First-principles data

Formula; System; Functional; Result
[Zn(C₃H₃O₄)(H₂O)₅]⁺(aq); "octahedral, singlet, ligand bound by 1 carboxyl O, protonated at carboxyl O; ligand, in any protonation state: malonate"; ωB97M-V/SMD//B3LYP-D4 with no outer waters; "Zn–O(carboxyl) Wiberg bond index 0.14; minimum Zn–water Wiberg bond order 0.10; largest Zn–O(water) Wiberg bond index 0.12"
[Zn(C₅H₈NO₂)(H₂O)₄]⁺(aq); "octahedral, singlet, ligand bound by 1 amine N and 1 carboxyl O; ligand, in any protonation state: L-prolinate"; ωB97M-V/SMD//B3LYP-D4 with no outer waters; "Zn–O(carboxyl) Wiberg bond index 0.13; ligand amine N–Zn Wiberg bond order 0.16; minimum Zn–water Wiberg bond order 0.09; largest Zn–O(water) Wiberg bond index 0.11"